crystal	space group	case	method	300 K emission peak width (FWHM) for capture of a CBM electron by the +3 charge state [eV]
α-Al2O3	R-3c	interstitial Fe	HSE06	0.81